DFT results

[ωB97M-V//ωB97X-D3(BJ)] gaseous NbI, name: niobium monoiodide (remark: not checked against measurements; a ground state's spin is unsure; probably a little low, as the bonds to iodine come out too short): vertical photodetachment energy of the anion = 1.30 eV
[ωB97M-V//ωB97X-D3(BJ)] gaseous RuF2(CO)2, name: dicarbonyldifluororuthenium (remark: not checked against measurements): vertical photodetachment energy of the anion = 4.29 eV
[CCSD(T)//ωB97X-D3(BJ)] gaseous RuOCl2, name: dichlorooxoruthenium (remark: not checked against measurements): vertical photodetachment energy of the anion = 3.13 eV
[ωB97M-V//ωB97X-D3(BJ)] gaseous (CH2SiCl2)2, name: 1,1,3,3-tetrachloro-1,3-disilacyclobutane (remark: not checked against measurements): vertical photodetachment energy of the anion = 2.73 eV
[ωB97M-V//ωB97X-D3(BJ)] gaseous RhCl(PF3), name: chloro(trifluorophosphine)rhodium (remark: not checked against measurements): vertical photodetachment energy of the anion = 3.43 eV
[B2GP-PLYP-D3(BJ)//ωB97X-D3(BJ)] gaseous Mo(NH3), name: amminemolybdenum (remark: not checked against measurements; spin-contaminated; the ion is at best metastable): vertical photodetachment energy of the anion = 0.30 eV
[CCSD(T)//ωB97X-D3(BJ)] gaseous CF3CH=CHF, name: (E)-1,3,3,3-tetrafluoropropene (remark: not checked against measurements; the ion is at best metastable): vertical photodetachment energy of the anion = 0.77 eV
[ωB97M-V//ωB97X-D3(BJ)] gaseous CoCl(CO)3, name: tricarbonylchlorocobalt (remark: not checked against measurements): vertical photodetachment energy of the anion = 2.32 eV
[B2GP-PLYP-D3(BJ)//ωB97X-D3(BJ)] gaseous Ir(O2CH)2, name: bis(formato)iridium (remark: not checked against measurements; a ground state's spin is unsure; an electronic state is unsure): vertical photodetachment energy of the anion = 1.84 eV
[PBE0-D3(BJ)//ωB97X-D3(BJ)] gaseous IrCl3Br, name: bromotrichloroiridium (remark: not checked against measurements): vertical photodetachment energy of the anion = 4.48 eV
[r2SCAN-D4//ωB97X-D3(BJ)] gaseous MnMe(CO), name: carbonyl(methyl)manganese (remark: not checked against measurements): vertical photodetachment energy of the anion = 0.67 eV
[ωB97M-V//ωB97X-D3(BJ)] gaseous HfMe(NMe2), name: (dimethylamido)(methyl)hafnium (remark: not checked against measurements; more diffuse functions might bind the anion more): vertical photodetachment energy of the anion = 0.18 eV